compound; space group; system; theory; result
C1 Nb1; -; (001) surface slab, thickness ≈ 11 Å, Hf substituted for the outermost Nb; GGA-PBE; "mean distance to the nearest neighbour 2.210 Å; height between the outermost atoms 9.057 Å; distance from a replaced site to the nearest atom of the rest of the film 2.202 Å"
Pb4 Pt1; Ccce; (001) face, 6.7 Å slab; GGA-PBEsol; "mean distance to the nearest neighbour 2.724 Å; distance between the film's outermost nuclei 5.191 Å; shortest distance between two atoms 2.689 Å"
RhCu2; I4/mmm; (001) surface, 5.5 Å film; GGA-PBE; "mean distance to the nearest neighbour 2.603 Å; distance between the film's outermost nuclei 3.599 Å; shortest distance between two atoms 2.603 Å"
IrPd2NiSi2; P3m1; (11-20) surface, 5.9 Å film; GGA-PBEsol; "mean distance to the nearest neighbour 2.347 Å; distance between the film's outermost nuclei 4.177 Å; shortest distance between two atoms 2.300 Å"
Cd1 Sb1; Pbca; (010) face, 8.2 Å slab; LDA; "mean distance to the nearest neighbour 2.758 Å; distance between the film's outermost nuclei 5.925 Å; shortest distance between two atoms 2.737 Å"
Pb1 Se1; Cmcm; two-dimensional structure, 1L nanosheet; rev-vdW-DF2; "mean distance to the nearest neighbour 2.827 Å; height between the outermost atoms 2.867 Å; lattice constant a 4.376 Å"
Mg1 S3 Zn2; Cc; (010) face, 5.7 Å slab; LDA; "mean distance to the nearest neighbour 2.265 Å; distance between the film's outermost nuclei 4.011 Å; shortest distance between two atoms 2.218 Å"
zinc-blende InSb; F-43m; (110) surface, 11.7 Å film; r²SCAN; "mean distance to the nearest neighbour 2.827 Å; distance between the film's outermost nuclei 9.823 Å; shortest distance between two atoms 2.807 Å"
hcp Al; P63/mmc; (10-10) face, 7.4 Å slab; GGA-PBE; "mean distance to the nearest neighbour 2.831 Å; distance between the film's outermost nuclei 5.706 Å; shortest distance between two atoms 2.831 Å"
ZrSeTe; P3m1; sheet, 2 layers; PBE+D3(BJ); "mean distance to the nearest neighbour 2.748 Å; height between the outermost atoms 9.778 Å; mean spacing of the layers 6.356 Å"
eta-Hf3N2; -; (11-20) face, 8.0 Å slab; GGA-PBE; "mean distance to the nearest neighbour 2.152 Å; distance between the film's outermost nuclei 6.397 Å; shortest distance between two atoms 2.053 Å"
Co2 Pd1; P63/mmc; (10-10) face, 3.6 Å slab; GGA-PBE; "mean distance to the nearest neighbour 2.423 Å; distance between the film's outermost nuclei 2.938 Å; shortest distance between two atoms 2.366 Å"
tetragonal HfO2; -; (100) face, 5.4 Å slab; GGA-PBE; "mean distance to the nearest neighbour 2.074 Å; distance between the film's outermost nuclei 3.856 Å; shortest distance between two atoms 2.048 Å"
Co1 Fe1; Cmmm; (010) face, 8.0 Å slab; GGA-PBEsol; "mean distance to the nearest neighbour 2.379 Å; distance between the film's outermost nuclei 6.092 Å; shortest distance between two atoms 2.342 Å"
Co1 Ge1 Ni1 Si1; P21/m; (001) face, 5.9 Å slab; GGA-PBEsol; "mean distance to the nearest neighbour 2.256 Å; distance between the film's outermost nuclei 4.631 Å; shortest distance between two atoms 2.249 Å"
2H-WSSe; -; two-dimensional structure, 4-layer; PBE+D3(BJ); "mean distance to the nearest neighbour 2.453 Å; height between the outermost atoms 21.98 Å; mean spacing of the layers 6.238 Å"
Nb1 W1; Cmmm; (100) face, 9.6 Å slab; GGA-PBEsol; "mean distance to the nearest neighbour 2.693 Å; distance between the film's outermost nuclei 7.962 Å; shortest distance between two atoms 2.625 Å"
Al1 As1 In2 P2; P3m1; (11-20) face, 4.2 Å slab; GGA-PBE; "mean distance to the nearest neighbour 2.441 Å; distance between the film's outermost nuclei 2.630 Å; shortest distance between two atoms 2.342 Å"
Cd1 Pb1 Se1 Te1; R3m; (11-20) face, 8.7 Å slab; GGA-PBE; "mean distance to the nearest neighbour 2.702 Å; distance between the film's outermost nuclei 7.912 Å; shortest distance between two atoms 2.574 Å"
YSc2N3; I4/mmm; (110) surface, 4.6 Å film; GGA-PBEsol; "mean distance to the nearest neighbour 2.152 Å; distance between the film's outermost nuclei 2.436 Å; shortest distance between two atoms 2.075 Å"
Sb4 Se3 Te3; C2/m; (010) face, 8.3 Å slab; GGA-PBEsol; "mean distance to the nearest neighbour 2.673 Å; distance between the film's outermost nuclei 8.202 Å; shortest distance between two atoms 2.557 Å"
Hf1 N3 Zr2; I4/mmm; (110) face, 6.8 Å slab; GGA-PBEsol; "mean distance to the nearest neighbour 2.193 Å; distance between the film's outermost nuclei 4.735 Å; shortest distance between two atoms 2.118 Å"
As1 P1 Ti1 W1; Imm2; (010) face, 5.0 Å slab; GGA-PBEsol; "mean distance to the nearest neighbour 2.413 Å; distance between the film's outermost nuclei 3.702 Å; shortest distance between two atoms 2.277 Å"
Pd1 Pt1 S2; P2/m; (100) face, 21.4 Å slab; GGA-PBE; "mean distance to the nearest neighbour 2.318 Å; distance between the film's outermost nuclei 19.73 Å; shortest distance between two atoms 2.266 Å"
Mo1 Nb1; -; (010) surface slab, thickness ≈ 9 Å, indexed as {110} in the underlying cubic cell, Re substituted for the outermost Mo; GGA-PBE; "mean distance to the nearest neighbour 2.710 Å; height between the outermost atoms 6.957 Å; distance from a replaced site to the nearest atom of the rest of the film 2.633 Å"
Cl1 F1 Li2; P3m1; (11-20) face, 10.7 Å slab; GGA-PBE; "mean distance to the nearest neighbour 1.954 Å; distance between the film's outermost nuclei 9.708 Å; shortest distance between two atoms 1.776 Å"
Al1 In2 N3; Imm2; (010) face, 10.2 Å slab; GGA-PBEsol; "mean distance to the nearest neighbour 1.966 Å; distance between the film's outermost nuclei 8.289 Å; shortest distance between two atoms 1.876 Å"
beta-LiAl; -; (110) face, 11.2 Å slab; GGA-PBE; "mean distance to the nearest neighbour 2.722 Å; distance between the film's outermost nuclei 9.342 Å; shortest distance between two atoms 2.662 Å"
Ni1 P1 Zr2; P21/m; (010) face, 3.6 Å slab; GGA-PBE; "mean distance to the nearest neighbour 2.428 Å; distance between the film's outermost nuclei 1.762 Å; shortest distance between two atoms 2.357 Å"
Fe3Co; Cmmm; (010) surface, 8.1 Å film; GGA-PBE; "mean distance to the nearest neighbour 2.425 Å; distance between the film's outermost nuclei 6.077 Å; shortest distance between two atoms 2.370 Å"
rutile WO2; P42/mnm; (110) surface, 3.5 Å film; GGA-PBEsol; "mean distance to the nearest neighbour 1.959 Å; distance between the film's outermost nuclei 2.736 Å; shortest distance between two atoms 1.912 Å"
Cu1 Zr2; -; (001) surface slab, thickness ≈ 11 Å, Hf substituted for the outermost Zr; GGA-PBEsol; "mean distance to the nearest neighbour 2.764 Å; height between the outermost atoms 8.689 Å; distance from a replaced site to the nearest atom of the rest of the film 2.717 Å"